With DFT (PBEsol), we obtain for tetragonal Br4Cs2I2Tc (I4/mmm, tetragonal) (remark: doubtful: a missing or small moment may come from starting with too little spin, or none) a density of states N(E) averaged over approximately E_F ± 0.4 eV of 0.853 states/eV per atom.
With DFT (PBEsol), we obtain for a (110)-oriented cubic AgPdSc2 surface (Fm-3m, cubic) (d_slab = 4.7 Å) a WF of 3.50 eV.
Calculations on the neutral point defect V_{In} in trigonal In3RhSn2Sr3 (P31m, trigonal) (27 atoms per supercell) with r2SCAN meta-GGA (remark: doubtful: the average over energy may be far from the value at the Fermi level itself, and can even change the other way) yield a density of states N(E) averaged over approximately E_F ± 0.4 eV of 0.502 states/eV per atom.
With r2SCAN meta-GGA, we obtain for a neutral Co vacancy in CaCoMnGe2 (I-4m2) (25-atom cell) an average displacement of first-nearest-neighbor atoms away from the defect site of -0.025 Å and a largest atomic shift in the host crystal of 0.143 Å.
With DFT-LDA, we obtain for orthorhombic AuHfN (Pmmn, orthorhombic) (remark: doubtful: it includes the strain energy of another functional's geometry) an E_f of -1.32 eV per atom.
With DFT (PBEsol), we obtain for the (10-10) surface of ZrCoZn (P-62m) (5.9 Å film) a surface energy σ of 2.19 J/m^2.
Calculations on a (11-20)-oriented rhombohedral IrKS2 surface (R3m, rhombohedral) (d_slab = 12.9 Å) with HISS+SOC yield a computed electronic band gap of 1.74 eV.
With MACE-MPA-0 (machine-learned potential), we obtain for the neutral point defect V_{Ge} in tetragonal GeLi2MgTe4 (I-4, tetragonal) (32-atom cell, μ_i = μ_i(pure element)) a formation energy of 2.47 eV.